DFT results

formula & symmetry & functional & result \\
\hline
BaSc2(SeO3)4 & P-1 & DFT (r2SCAN) & hole mass (at 26° from the normal to the ac plane) 1.4 m_e; hole mass (at 21° from the normal to the ab plane) 2.8 m_e; hole mass (at 34° from a) 5.8 m_e \\
Rb3CaPb2Br9 & P-3m1 & r²SCAN+rVV10 & hole mass (in the ab plane) 0.81 m_e; hole mass (along c) 0.50 m_e \\
tetragonal Ba$_{2}$LuO$_{3}$Br & No. 129 & DFT (r2SCAN) & hole mass (in the ab plane) 1.3 m_e \\
triclinic C$_{8}$H$_{18}$Cl$_{2}$N$_{2}$O$_{2}$Zn & No. 2 & r²SCAN+rVV10 & hole mass (at 15° from [01−1]) 5.8 m_e; hole mass (at 20° from [111]) 27 m_e; hole mass (at 14° from [1−10]) 34 m_e \\
monoclinic C$_{16}$H$_{17}$N$_{5}$O$_{2}$ & No. 9 & r²SCAN+rVV10 & hole mass (along a) 10 m_e; hole mass (along b) 16 m_e \\
C6H12ClNO3 & P21 & r²SCAN+rVV10 & hole mass (at 5° from a) 7.5 m_e; hole mass (along b) 8.5 m_e; hole mass (at 5° from the normal to the ab plane) 20 m_e \\
trigonal Tl$_{3}$CdMn$_{2}$Cl$_{9}$ & No. 164 & r²SCAN+U+rVV10 & hole mass (in the ab plane) 3.6 m_e; hole mass (along c) 12 m_e \\
monoclinic CuCrO$_{2}$ & No. 12 & r²SCAN+U & hole mass (along b) 2.1 m_e; hole mass (at 6° from a) 2.7 m_e; hole mass (at 6° from the normal to the ab plane) 16 m_e \\
orthorhombic Ge$_{3}$TeSe$_{2}$ & No. 36 & r²SCAN+rVV10 & hole mass (along a) 0.50 m_e; hole mass (along b) 0.51 m_e; hole mass (along c) 1.2 m_e \\
triclinic Li$_{4}$Mn$_{3}$Fe(BO$_{3}$)$_{4}$ & No. 1 & r²SCAN+U & hole mass (along [110]) 44 m_e \\
orthorhombic Y$_{3}$InO$_{6}$ & No. 36 & DFT (r2SCAN) & hole mass (along c) 1.5 m_e; hole mass (along a) 4.3 m_e; hole mass (along b) 8.2 m_e \\
rhombohedral Pa$_{2}$O$_{4}$Se & No. 166 & DFT (r2SCAN) & hole mass (in the ab plane) 0.53 m_e; hole mass (along c) 9.1 m_e \\